Computed values

amorphous oxide of In and Zn in the atomic ratio 1:1, In atom (bonded to 6 O; 3.89 Å from the defect) at an O vacancy (charge 0; the missing O was bonded to 1 In and 3 Zn; nearest metals In at 1.7 Å, Zn at 1.7 Å, Zn at 1.7 Å, Zn at 2.6 Å and Zn at 3.3 Å) by r²SCAN (remark: not checked against measurements; a learned potential made the glass; with the core hole its sign may differ) -> initial-state In 1s binding-energy shift (relative to its element's mean in the defect-free film) -0.48 eV, initial-state In 1s binding-energy shift (relative to the same atom without the defect) -0.10 eV
adlayer of CH3C on the Al termination of Al3Ta(110), surface cell area 1.4 nm² by rev-vdW-DF2 (remark: lies above a mixture of thinner and denser layers in rev-vdW-DF2) -> work function (5.0 per nm²) 3.91 eV
Ba2NiSi3 in #189, r2SCAN-relaxed structure by HSE06 + Boltzmann transport with a constant mean free path (remark: not checked against measurements) -> transverse orbital magnetoresistance Δρ/ρ (averaged over three axes, with field times mean free path at 100 T nm) 2.8 %, transverse orbital magnetoresistance Δρ/ρ (averaged over three axes, with field times mean free path at 1000 T nm) 120 %, longitudinal orbital magnetoresistance Δρ/ρ (averaged over three axes, with field times mean free path at 100 T nm) 1.2 %, longitudinal orbital magnetoresistance Δρ/ρ (averaged over three axes, with field times mean free path at 1000 T nm) 32 %
WF6 on the bare AlN(10-10) surface, coverage 1.08 per nm², reacted: split into WF4 (on Al and N) and 2 × F (on Al), 2 W-F bonds opened by rev-vdW-DF2//r2SCAN+rVV10 (remark: not checked against measurements; other products may be lower) -> reactive adsorption energy from the gas (negative if exothermic) -6.17 eV
SiH3I adsorbed on Si-terminated TaSi2(10-12) by rev-vdW-DF2 -> zero-point energy change on adsorption 0.01 eV, net Bader charge on the adsorbate 0.04 e, work function change on adsorption (one adsorbate per 1.53 nm²) -0.54 eV, highest harmonic wavenumber of the adsorbate 2192 cm-1
gas-phase reaction cyclo[C(C(CH2)(CH3))CHCHC(CH3)CHCH] → cyclo[C(C(CH2)(CH3))CHCHC(CH2)CHCH] + H by a collision-limit estimate on r2SCAN-D4//PBE0-D3(BJ) with Lindemann falloff (remark: not checked against measurements) -> log10 of an upper bound on the rate constant in s⁻¹ (300 °C, in 100 Pa of N2) -15.4
gas-phase reaction ZnCl(NiPr2) → ZnHCl + iPrN=CMe2 by transition-state theory on ωB97M-V//PBE0-D3(BJ) (remark: not checked against measurements) -> log10 of the high-pressure rate constant in s⁻¹ (200 °C) -5.9, log10 of the high-pressure rate constant in s⁻¹ (300 °C) -2.6, log10 of the high-pressure rate constant in s⁻¹ (400 °C) -0.2
β-Si3N4 in P63/m, Nb on Si's site, net spin 0 μB at charge -3 and 1 μB at charge -4, in a metastable form at charge -3 by HISS (remark: one charge is never the lowest (negative U); an unsure charge correction; such values missed their lab check) -> emission width at 0 K (hole capture at charge -4) 0.54 eV